{"formula": "Cs2Li3GaO4", "sg": "Ibam", "xc": "r²SCAN", "centre of the most intense infrared absorption band [1/cm]": 537, "absolute infrared intensity of the most intense band [km/mol]": 828, "total integrated IR intensity [km/mol]": 4497, "wavenumber of the highest-lying longitudinal polar phonon [1/cm]": 647}